Q: What does r²SCAN0 give for Ga4AlBAs6 (P3m1) (with the lattice vectors of Ga4AlBP6)?
A: The computed smallest direct gap is 1.755 eV.

Task: estimate the r²SCAN+SOC result for A15 Ti3Pt (pressurized to 1.5 GPa).
Answer: density of states within about 0.2 eV of the Fermi level 1.165 states/eV per atom